Simulation summary

| compound | system | method | remark | dopant or impurity segregation energy, bulk Mo substitutional site as zero (negative if trapped) [eV] |
|---|---|---|---|---|
| Zr at the Σ17 (530)[001] symmetric tilt grain boundary in bcc Mo | substituting for Mo 2.6 Å from the boundary plane, one solute atom per 0.87 nm² | r2SCAN | this method missed its lab check | 0.17 |